Computed values

## the reaction Ni(Me-amd)* + O* → Ni* + CH3NC(CH3)(O)NCH3* on Ni(111), Me-amd: N,N'-dimethylacetamidinate
harmonic transition-state theory on rev-vdW-DF2 results
remark: this method missed its lab check on barriers
common logarithm of the rate constant of the forward reaction in s⁻¹ per site, at 200 °C and unit coverages: -8.2
common logarithm of the rate constant of the forward reaction in s⁻¹ per site, at 300 °C and unit coverages: -4.6
common logarithm of the rate constant of the forward reaction in s⁻¹ per site, at 400 °C and unit coverages: -2.1
log10 of the reverse rate constant in s⁻¹ at 300 °C, per site at unit coverages: 9.1

## reaction MoH2(cyclo[CCHCHCHCH])(Cp)* → MoH2(Cp)* + cyclo[CCHCHCHCH]* on Mo(111)
harmonic transition-state theory on r²SCAN+rVV10//rev-vdW-DF2 results
remark: the same calculation in rev-vdW-DF2 missed its lab check on barriers
log10 of the forward rate constant in s⁻¹ at 200 °C: 6.5
log10 of the forward rate constant in s⁻¹ at 300 °C: 7.7
log10 of the forward rate constant in s⁻¹ at 400 °C: 8.4
log10 of the reverse rate constant in s⁻¹ at 300 °C, per site at unit coverages: 5.2

## reaction MoBr* + H* → Mo* + HBr* on Mo/N-terminated β-Mo2N(001)
harmonic transition-state theory on RPBE//rev-vdW-DF2 results
remark: the program warned about an electronic state; probably too high; no saddle, and the path may rise further
common logarithm of the rate constant of the forward reaction in s⁻¹ per site, at 200 °C and unit coverages: -14.7
common logarithm of the rate constant of the forward reaction in s⁻¹ per site, at 300 °C and unit coverages: -9.6
common logarithm of the rate constant of the forward reaction in s⁻¹ per site, at 400 °C and unit coverages: -6.0
log10 of the reverse rate constant in s⁻¹ at 300 °C, per site at unit coverages: 12.2

## loss of one N(CH3)2 ligand from Al(N(CH3)2)2Br* to form Al(N(CH3)2)Br* and N(CH3)2* on aluminum-terminated Al3Ti(110)
harmonic transition-state theory on rev-vdW-DF2 results
remark: this method missed its lab check on barriers
log10 of the forward rate constant in s⁻¹ at 200 °C: 4.5
log10 of the forward rate constant in s⁻¹ at 300 °C: 6.0
log10 of the forward rate constant in s⁻¹ at 400 °C: 7.1
log10 of the reverse rate constant in s⁻¹ at 300 °C, per site at unit coverages: 5.3
log10 of the reactive uptake coefficient per gas-surface collision at T = 300 °C: 0.0

## reaction AlH2(EtCp)* → AlH2* + (EtCp)* on Al/Ni-terminated NiAl(110)
harmonic transition-state theory on optB88-vdW//rev-vdW-DF2 results
remark: the same calculation in rev-vdW-DF2 missed its lab check on barriers; the saddle has no imaginary mode on a rigid slab; the barrier may be far too high, as the path may not begin at the reactant's lowest pose; DFT didn't follow the whole path; the saddle is mainly another motion than the bond's breaking
log10 of the forward rate constant in s⁻¹ at 200 °C: 4.6
log10 of the forward rate constant in s⁻¹ at 300 °C: 5.8
log10 of the forward rate constant in s⁻¹ at 400 °C: 6.7
log10 of the reverse rate constant in s⁻¹ at 300 °C, per site at unit coverages: 10.5
log10 of the reactive uptake coefficient per gas-surface collision at T = 300 °C: 0.0

## breakdown of Ti(CH3)(NH3)Cl3 already adsorbed on N/Ti-terminated TiN(100) into Ti(NH3)Cl3* and CH3*
harmonic transition-state theory on optB88-vdW//rev-vdW-DF2 results
remark: the same calculation in rev-vdW-DF2 missed its lab check on barriers
log10 of the forward rate constant in s⁻¹ at 200 °C: -0.6
log10 of the forward rate constant in s⁻¹ at 300 °C: 1.8
log10 of the forward rate constant in s⁻¹ at 400 °C: 3.5
log10 of the reverse rate constant in s⁻¹ at 300 °C, per site at unit coverages: 6.4

## the reaction CHOH* → COH* + H* on Al/Sc-terminated Al3Sc(111)
harmonic transition-state theory on r²SCAN+rVV10//rev-vdW-DF2 results
remark: the same calculation in rev-vdW-DF2 missed its lab check on barriers
log10 of the forward rate constant in s⁻¹ at 200 °C: -0.8
log10 of the forward rate constant in s⁻¹ at 300 °C: 1.8
log10 of the forward rate constant in s⁻¹ at 400 °C: 3.6
log10 of the reverse rate constant in s⁻¹ at 300 °C, per site at unit coverages: 6.4

## reaction ZrI4* + H* → ZrI3* + HI* on Si-terminated ZrSi2(021) (axes c < a < b)
harmonic transition-state theory on rev-vdW-DF2 results
remark: this method missed its lab check on barriers; the saddle is mainly another motion than the bond's breaking
common logarithm of the rate constant of the forward reaction in s⁻¹ per site, at 200 °C and unit coverages: -6.1
common logarithm of the rate constant of the forward reaction in s⁻¹ per site, at 300 °C and unit coverages: -2.6
common logarithm of the rate constant of the forward reaction in s⁻¹ per site, at 400 °C and unit coverages: -0.1
log10 of the reverse rate constant in s⁻¹ at 300 °C, per site at unit coverages: 5.8

## SiHF* → SiH* + F* on Rh(211)
harmonic transition-state theory on RPBE//rev-vdW-DF2 results
log10 of the forward rate constant in s⁻¹ at 200 °C: 0.5
log10 of the forward rate constant in s⁻¹ at 300 °C: 2.7
log10 of the forward rate constant in s⁻¹ at 400 °C: 4.2
log10 of the reverse rate constant in s⁻¹ at 300 °C, per site at unit coverages: 3.8

## reaction Ir(cod)* → Ir* + cod* on Ir(111), cod: 1,5-cyclooctadiene
harmonic transition-state theory on optB88-vdW//rev-vdW-DF2 results
remark: the same calculation in rev-vdW-DF2 missed its lab check on barriers; only an estimate, as no saddle converged
log10 of the forward rate constant in s⁻¹ at 200 °C: -11.3
log10 of the forward rate constant in s⁻¹ at 300 °C: -6.9
log10 of the forward rate constant in s⁻¹ at 400 °C: -3.7
log10 of the reverse rate constant in s⁻¹ at 300 °C, per site at unit coverages: 6.3

## dissociation of adsorbed SiBrCl2 into SiBrCl* and Cl* on Si-terminated C54 TiSi2(111)
harmonic transition-state theory on rev-vdW-DF2 results
remark: this method missed its lab check on barriers
log10 of the forward rate constant in s⁻¹ at 200 °C: 10.6
log10 of the forward rate constant in s⁻¹ at 300 °C: 10.9
log10 of the forward rate constant in s⁻¹ at 400 °C: 11.2
log10 of the reverse rate constant in s⁻¹ at 300 °C, per site at unit coverages: 11.3

## the reaction MoO2Cl2* + SiH3* → MoO2Cl* + SiH3Cl* on Si-terminated Mo3Si(110)
harmonic transition-state theory on RPBE//rev-vdW-DF2 results
common logarithm of the rate constant of the forward reaction in s⁻¹ per site, at 200 °C and unit coverages: 3.8
common logarithm of the rate constant of the forward reaction in s⁻¹ per site, at 300 °C and unit coverages: 5.4
common logarithm of the rate constant of the forward reaction in s⁻¹ per site, at 400 °C and unit coverages: 6.5
log10 of the reverse rate constant in s⁻¹ at 300 °C, per site at unit coverages: -2.0